At the DFT (r2SCAN) level, an O atom (bonded to 3 In; 3.38 Å from the defect) at an O vacancy (charge 0; the missing O was bonded to 3 In and 1 Ga; nearest metals In at 1.8 Å, In at 2.0 Å, Ga at 2.1 Å, In at 2.7 Å and Ga at 3.7 Å) in amorphous In-Ga oxide (In:Ga = 3:1) (remark: such values missed their lab check; a learned potential made the glass; it may ionize in a larger cell) shows a ¹⁷O quadrupolar coupling constant C_Q of 4.49 MHz and an asymmetry ηQ of the quadrupole coupling tensor of 0.43.
According to LDA on r2SCAN+rVV10 geometries, a slab of Pca2_1 Hf0.5Zr0.5O2(111) in contact on both sides with the (111) surface of short-circuited platinum electrodes (6 cation planes thick, ordered alloy, fcc Pt strained to fit the film, abrupt single-domain model, polarization counted from cubic fluorite, with 1/2 N added for each outermost cation at its top interface, polarized away from the top interface) (remark: not checked against measurements; an electrode reconstructed; an electrode reconstructed in the reference capacitor) has a ΔΦBn (top interface, vs. stoichiometric interface) of 0.42 eV.
According to r2SCAN+rVV10, the added Ga atom (originally bonded to 6 F) carrying 3 OCH3 (the surface has 3 F fewer) on GaF3(01-12) surface with one added formula unit of GaF3 (2.01 nm² cell) has a Bader charge of the Ga atom of 2.10 e, a sum of the Bader charges of the ligands of -1.78 e, a Δz(Ga), outward positive of -0.02 Å, a shortest Ga-surface bond distance, d_min of 2.00 Å and a number of bonds still linking the Ga atom to the surface of 2.
According to PBEsol on rescaled r2SCAN geometries, C bound to the Si vacancy in TiSi2 (titanium disilicide) [Cmcm, orthorhombic] (the lowest of the inequivalent Si sites, C next to 2 Si and 2 Ti) (remark: not checked against measurements) has an interstitial C–vacancy binding energy without zero-point correction (positive = attractive) of 1.35 eV and a C–vacancy binding energy (relative to interstitial C, positive for attraction, with r2SCAN ZPE correction) of 1.40 eV.
According to rev-vdW-DF2, AlH(CH3)2 adsorbed on the CH3-precovered (8.6 nm⁻²), Al/Sc-terminated Al3Sc(111) surface (1.16 nm² cell) has a max. Al-C bond length (adsorbate) of 1.98 Å and an Al–H bond length in the adsorbate of 1.62 Å.
According to r2SCAN+rVV10//rev-vdW-DF2, CH2CCH(CH2)O adsorbed on the Rh (100) facet (remark: the same calculation in rev-vdW-DF2 missed its lab check) has a formation energy relative to CH4(g), H2O(g) and H2(g) of 3.95 eV.
At the ωB97M-V/SMD//B3LYP-D4 level, the third transition state for Si–N bond cleavage by aqueous H3PO4 in the silicon nitride cluster model Si(NH2)2(OH)-NHSiH3 (2 further explicit waters, etchant at 1 mol/L, associative path; at this point: 2 H transfers) shows a Si–N(leaving group) Wiberg bond index of 0.59, a q_IAO(central Si) of 1.75 e and a leaving-nitrogen IAO charge of -1.10 e.
According to PBEsol (partly with r2SCAN force constants) + T-matrix and Boltzmann transport, a W-on-C substitution in 4H-carborundum [P63mc, hexagonal] (4H polytype, hexagonal (h) C site, charge +3, 1 unpaired electron, W relaxed off the site, like an interstitial beside a vacancy, no free-carrier scattering, averaged over directions) (remark: the same calculation in r2SCAN missed its lab check on dopants that give free carriers; the defect's scattering is probably a little low; leaves out scattering by the defect's spin or reorientation; from a small supercell, whose images affect the defect strongly) has a critical defect density nc for a 10% loss of lattice thermal conductivity (LTC) at 300 K of 6e+17 cm⁻³ and a critical defect density nc for a 50% loss of lattice thermal conductivity (LTC) at 300 K of 1.1e+19 cm⁻³.